First-principles data

RaPd2P2 (P4/nmm) by r2SCAN meta-GGA -> formation enthalpy -0.73 eV per atom